{"formula": "β-carborundum", "case": "nickel replacing silicon (Ni_Si), net spin 1 μB at charge +1 and 2 μB at charge 0", "xc": "HISS", "remark": "such values missed their lab check", "emission width at 0 K (electron capture at charge +1) [eV]": 0.36}
{"formula": "monoclinic hafnium(IV) oxide", "sg": "P2₁/c", "case": "phosphorus replacing oxygen (P_O), on the O site with 3 Hf neighbours at a mean 2.08 Å, net spin 0 μB at charge +3 and 1 μB at charge +2, in a metastable form at charge +3", "xc": "HSE06", "remark": "it has rearranged away from the named sites; one charge is never the lowest (negative U); one vibration describes it poorly; the host also self-traps holes; such values missed their lab check", "emission width at 0 K (hole capture at charge +2) [eV]": 0.41}